DFT results

1. DyCo2B2 in I4/mmm, tetragonal: r2SCAN meta-GGA ρ(300 K) 12.3 uOhm cm